Calculated properties

trigonal Ac2NOCl (P3m1, trigonal) by r2SCAN+D3(BJ)-ATM → mean electronic dielectric constant ε∞ 4.505, polarization-averaged long-wavelength refractive index 2.123, refractive index difference ne − no -0.063
orthorhombic Na3Li3TePo2 (Imm2, orthorhombic) by r²SCAN → mean electronic dielectric constant ε∞ 4.606, polarization-averaged long-wavelength refractive index 2.146